Simulation summary

r²SCAN+rVV10 predicts that SrCaI4 (I-4m2) has a formation energy of -1.83 eV/atom.

DFT (PBE) predicts that VFeB₈ (P2/m) has a formation energy of -0.27 eV/atom.

HSE06 hybrid DFT gives KH₂AsO₂ (Imm2) a formation energy of -0.85 eV/atom.

DFT (PBE) gives Ti₃Rh (Pm3̄n) a formation energy of -0.42 eV/atom.

r2SCAN meta-GGA predicts that Y₃CoPd₂Pb₃ (P6̄2m) has a formation energy of -0.64 eV/atom.

r2SCAN meta-GGA predicts that MoP₂O₇ (C2) has a formation energy of -2.22 eV/atom.

r2SCAN meta-GGA predicts that Ba₂Pt₁₀Ag₂Hg₅ (C2) has a formation energy of -0.36 eV/atom.

DFT (PBE) predicts that matlockite-type barium chlorofluoride has a formation energy of -3.30 eV/atom.

DFT (PBE) gives Ta4Co2Cu3Al3 (Amm2) a formation energy of -0.25 eV/atom.

In experiments on CsNO2 (Pm-3m), the formation enthalpy is -85 kcal/mol (298 K). r²SCAN+rVV10 predicts that CsNO₂ (caesium nitrite) (P3₁21) has a formation energy of -1.04 eV/atom.

DFT (PBE) predicts that AlTaO₄ (aluminum orthotantalate) (P2/c) has a formation energy of -2.90 eV/atom.

DFT (PBE) predicts that trirutile-type magnesium ditantalate has a formation energy of -2.86 eV/atom.

Experiment gives Nb2C (phase not stated) a formation enthalpy of -45.4 kcal/mol (298 K). DFT (PBE) predicts that Nb₂C (niobium hemicarbide) (P3̄m1) has a formation energy of -0.50 eV/atom.

r²SCAN+rVV10 predicts that In₄SnTeSe₄ (R3m) has a formation energy of -0.56 eV/atom.

r2SCAN meta-GGA gives MgZrF₆ (magnesium fluorozirconate) (Pn3̄) a formation energy of -3.97 eV/atom.

r²SCAN+rVV10 gives Cs₂PtPo₂ (Immm) a formation energy of -0.79 eV/atom.

r2SCAN meta-GGA predicts that TlCu₂InSe₄ (I4̄2m) has a formation energy of -0.43 eV/atom.

r²SCAN+rVV10 gives NdTcB₂O₈ (P2₁/c) (spin-paired calculation) a formation energy of -2.46 eV/atom.

r2SCAN meta-GGA predicts that Ti₃CoB₂ (Pmm2) has a formation energy of -0.69 eV/atom.

r2SCAN meta-GGA predicts that NaLi4Ba (F-43m) has a formation energy of 0.02 eV/atom.

r2SCAN meta-GGA gives InTaF₆ (R3̄) a formation energy of -3.11 eV/atom.

r2SCAN meta-GGA gives Li5Co3N3 (P-62m) a formation energy of -0.36 eV/atom.

r2SCAN meta-GGA gives Cs₂Ra₂Pt₃ (I2₁3) a formation energy of -0.35 eV/atom.

HSE06 hybrid DFT gives Pb₂ZnWO₆ (lead zinc tungstate) (R3) a formation energy of -1.58 eV/atom.